First-principles data

* hafnium titanate (HfTiO₄) in Pc: rSCAN calculated direct band gap 3.727 eV
* Ge₄S₂Se₃Sn in R3m: DFT-PBE calculated direct band gap 0.445 eV
* O₆PbSr₂Zr in P4/mmm: DFT (LDA) calculated direct band gap 2.016 eV
* In5AlP6 in P-4m2, -2.4% uniaxial strain along [001]: HSE06@PBE calculated direct band gap 1.500 eV
* ClH₂NaO in Cmcm: DFT-PBEsol calculated direct band gap 5.133 eV
* AlGaIn₂P₄ in P4̄m2, -1% biaxial strain in the (001) plane: HSE06@PBE calculated direct band gap 2.099 eV
* GaIn₂PSb₂ in I4̄m2, -2% uniaxial strain along [001]: PBE0 calculated direct band gap 1.001 eV
* magnesium monosulfide (MgS) in P6₃mc, -3% biaxial strain in the (0001) plane: HSE06@PBE calculated direct band gap 4.528 eV
* Ge4S2SeTe in Pm: hybrid DFT (HSE06) calculated direct band gap 1.205 eV
* GeSi₂ in Imm2: GW (G0W0 from PBE) calculated direct band gap 1.559 eV
* KLaSn2O6 in P4/mmm, +0.8% biaxial strain in the (001) plane: hybrid DFT (HSE06) calculated direct band gap 3.611 eV
* SSeZn₂ in P4̄m2: mBJ calculated direct band gap 3.179 eV
* cristobalite-type boron orthophosphate in I4̄, -3% biaxial strain in the (001) plane, other dimensions held: HSE06@PBE calculated direct band gap 9.819 eV
* LaAlO3 in I4/mcm: DFT-PBEsol calculated direct band gap 3.557 eV [observed: LaAlO3 (perovskite, R-3c): band gap = 5.6 eV]
* silver(I) nitrite (AgNO₂) in Imm2: GW (G0W0 from PBE) calculated direct band gap 3.635 eV
* aluminium thiophosphate (AlPS₄) in I4̄: TPSS calculated direct band gap 2.800 eV
* NaAlTe2 in I4/mcm, +3% uniaxial strain along [100]: GW (G0W0 from PBEsol) calculated direct band gap 2.187 eV
* AsGa₂P in R3m: hybrid DFT (HSE06) calculated direct band gap 1.610 eV [observed: GaP0.5As0.5 (alloy, F-43m): smallest direct gap = 2.04 eV (polycrystal, 1e+17 carriers per cm³, 300 K, electroreflectance)]
* nitratine (nitrate of soda) in R3̄c: DFT-PBE calculated direct band gap 3.093 eV
* Br₄K₆O in R3̄c: DFT-PBE calculated direct band gap 1.673 eV
* GaO₃Sc in Pnma, +1.5% uniaxial strain along [001], other dimensions held: r2SCANh calculated direct band gap 5.473 eV
* Si7C in P-43m: LAK (remark: doubtful: the gap is so narrow that the bands may be crossed or inverted) calculated direct band gap 0.547 eV
* Cr₄S₃Se₃ in R3, -0.8% uniaxial strain along [0001]: LAK calculated direct band gap 0.592 eV
* CdHgSeTe in R3m, +1% biaxial strain in the (0001) plane: HSE06+D3(BJ) calculated direct band gap 0.302 eV